First-principles data

Q: What does r2SCAN+rVV10 with HSE06 band edges give for substitutional Fe on the Li site (Fe_{Li}) in LiBaAs (P6̄m2, No. 187) (in the growth that favours it most)?
A: The formation energy with the Fermi level at midgap is 0.66 eV.

Task: estimate the DFT (r2SCAN) result for C on N's site next to interstitial H in wurtzite AlN (P63mc) (remark: C_N–H_i(+4) may not be converged).
Answer: transition level ε(4+/+) measured from the VBM -0.56 eV

Task: estimate the r2SCAN+rVV10 with HSE06 band edges result for interstitial Fe in 2H-WSe2 (P63/mmc) (in the growth that favours it most).
Answer: ΔEf(q = +2) with the Fermi energy at the VBM 1.83 eV, ΔEf(q = +1) with the Fermi energy at the VBM 1.76 eV, ΔEf(q = 0) with the Fermi energy at the VBM 2.77 eV, ΔEf(q = -1) with the Fermi energy at the VBM 4.12 eV and ΔEf(q = -2) with the Fermi energy at the VBM 5.74 eV

Q: What does r2SCAN+U+rVV10 give for Ti3SeBr7 (P3)?
A: The monolayer strain on release from the crystal is 0.0 %, the center-to-center distance between adjacent layers in the bulk is 6.20 Å and the minimum interlayer atom–atom distance is 3.79 Å.

Task: estimate the r2SCAN+rVV10 with HSE06 band edges result for H vacancy in CsOH·3H2O (P21/c) (site 4e at 0.35 0.66 0.41).
Answer: number of unpaired electrons (q = +3) 2, number of unpaired electrons (q = +2) 1, number of unpaired electrons (q = +1) 0.00 and number of unpaired electrons (q = -1) 0.00

Q: What does r2SCAN+U give for a neutral Mn-site vacancy (V_{Mn}) in BaMnF₄ (barium manganese tetrafluoride) (Cmc2₁, No. 36) (Mn-rich)?
A: The change in total magnetic moment is 3 Bohr magnetons.

Task: estimate the r2SCAN with HSE06 band edges result for Mg on Y's site in α-YSF (P4/nmm) (in the growth that favours it most) (remark: further charges may be stable).
Answer: ΔEf(q = 0) with the Fermi energy at the VBM 1.98 eV and ΔEf(q = -1) with the Fermi energy at the VBM 2.51 eV

Q: What does DFT (r2SCAN) give for a chemically disordered alloy of In₂O₂.₈₁₂Se₀.₁₈₈ (Ia3̄, No. 206)?
A: The formation enthalpy is -1.7 eV/atom.

Task: estimate the r2SCAN with HSE06 band edges result for substitutional As on the S site (As_{S}) in IrPS (P2₁3, No. 198).
Answer: transition level ε(0/−) measured from the VBM 0.23 eV and transition level ε(0/−) measured down from the CBM 2.48 eV

Q: What does DFT (r2SCAN) give for Ba₄B₂ON₄ (100) (Cmce, No. 64) (Ba-terminated, with BN₂ beneath)?
A: The position of filled surface states above the valence band edge is 0.12 eV and the azimuthally averaged tensile surface stress is 0.7 N/m.

Q: What does r2SCAN with HSE06 band edges give for a Ga antisite on the Si site (Ga_{Si}) in Ga₂Si₂O₇ (P2₁/c, No. 14) (remark: further charges may be stable)?
A: The zero-phonon line energy E_ZPL for capture of an electron by the defect with charge 0 is 4.22 eV, the relaxation energy for electron capture in charge state 0 is 1.40 eV, the mean phonon energy Eph for capture of an electron by the 0 charge state is 62 meV, the lower-bound Huang-Rhys factor for capture of an electron by the defect with charge 0 is 22.7, the classical barrier for nonradiative electron capture in the 0 charge state is 1.41 eV and the emission maximum assuming radiative electron capture by a center of charge 0 is 2.81 eV.

Task: estimate the r2SCAN with HSE06 band edges result for substitutional In on the Si site (In_{Si}) in C40 chromium disilicide (in the growth that favours it most) (remark: further charges may be stable).
Answer: ΔEf(q = -1) with the Fermi energy at the VBM 3.06 eV

Q: What does DFT (r2SCAN) give for CoTi₂S₄ (100) (C2/m, No. 12) (terminated by a half layer of Co, with 2 S beneath)?
A: The out-of-plane displacement of outer cobalt atoms (positive away from the slab centre) is -0.45 Å.

Q: What does r2SCAN with HSE06 band edges give for substitutional Ge on the As site (Ge_{As}) in AuAsO₄ (C2/c, No. 15) (in equilibrium with the phases into which the crystal would decompose) (remark: further charges may be stable)?
A: The ΔEf(q = +1) with the Fermi energy at the VBM is 3.14 eV, the ΔEf(q = 0) with the Fermi energy at the VBM is 2.52 eV and the ΔEf(q = -1) with the Fermi energy at the VBM is 4.03 eV.

Task: estimate the r2SCAN with HSE06 band edges result for substitutional Be on the B site (Be_{B}) in K₄B₁₀O₁₅(OH)₄ (C2/c, No. 15) (site 8f at 0.04 0.34 0.83) (remark: further charges may be stable).
Answer: number of unpaired electrons (q = 0) 1 and number of unpaired electrons (q = -1) 0.00

Q: What does DFT (r2SCAN) give for YNi₆Si₆ (100) (P4̄b2, No. 117) (Ni-terminated, with Si, Si, Ni and NiSi beneath)?
A: The workfunction is 4.9 eV.

Q: What does r2SCAN+rVV10 with HSE06 band edges give for a Sb antisite on the Ga site (Sb_{Ga}) in InGa₂Sb₃ (Cc, No. 9) (site 4a at 0.0 0.42 -0.0)?
A: The transition level ε(2+/+) measured from the VBM is 0.34 eV, the transition level ε(2+/+) measured down from the CBM is 0.30 eV, the transition level ε(+/0) measured from the VBM is 0.58 eV and the transition level ε(+/0) measured down from the CBM is 0.06 eV.

Task: estimate the r2SCAN with HSE06 band edges result for interstitial Li in Li2PtH6 (Fm-3m).
Answer: transition level ε(+/0) measured from the VBM 3.86 eV and transition level ε(+/0) measured down from the CBM 0.03 eV

Task: estimate the r2SCAN with HSE06 band edges result for substitutional Cl on the O site (Cl_{O}) in ordered Mg₀.₂₅Zn₀.₇₅O (Pmn2₁, No. 31) (site 2a at 0 0.17 0.62, in the growth that favours it most).
Answer: ΔEf(q = +1) with the Fermi energy at the VBM -1.79 eV and ΔEf(q = 0) with the Fermi energy at the VBM 1.36 eV

Q: What does DFT (r2SCAN) give for Sr₃Sc₂O₆ (I4/mmm, No. 139)?
A: The V/N is 15 Å³ per atom.

Q: What does DD-RSH-CAM give for substitutional N on the S site (N_{S}) in Ba₂LaAg₅S₆ (C2/m, No. 12) (site 4i at 0.13 0 0.45)?
A: The transition level ε(+/−) measured from the VBM is 0.85 eV and the transition level ε(+/−) measured down from the CBM is 1.81 eV.

Q: What does DFT (r2SCAN) give for a random alloy of Co0.5Cr0.5Si (P213)?
A: The V/N is 11 Å³ per atom.

Q: What does DFT (r2SCAN) give for cubic Laves phase NbCr₂ (110) (terminated by a half layer of Cr, with NbCr beneath)?
A: The out-of-plane displacement of outer chromium atoms (positive away from the slab centre) is -0.27 Å.

Task: estimate the r2SCAN+rVV10 with HSE06 band edges result for substitutional I on the Te site (I_{Te}) in LaGaTe₂ (P2₁/m, No. 11) (site 2e at 0.7 0.25 0.42).
Answer: transition level ε(+/0) measured from the VBM 1.52 eV and transition level ε(+/0) measured down from the CBM 0.00 eV